Calculated properties

Task: estimate the HSE12s result for a neutral missing Au atom (10-fold site) in Au4Ag7 [P-6m2] (33 atoms per supercell).
Answer: near-Fermi-level density of states (DOS, window half-width ≈ 0.4 eV) 0.238 states/eV per atom

Q: What does BEEF-vdW give for HfCoAs [Pnma]?
A: The near-Fermi-level density of states (DOS, window half-width ≈ 0.4 eV) is 0.448 states/eV per atom.

Task: estimate the AM05+SOC result for MoSi2-type Au2Al.
Answer: near-Fermi-level density of states (DOS, window half-width ≈ 0.4 eV) 0.236 states/eV per atom

Task: estimate the r2SCAN+rVV10 result for a neutral missing Se atom in Pd3NiSe4 [P42/m] (32 atoms per supercell) (remark: doubtful: the average over energy may be far from the value at the Fermi level itself, and can even change the other way).
Answer: near-Fermi-level density of states (DOS, window half-width ≈ 0.4 eV) 0.304 states/eV per atom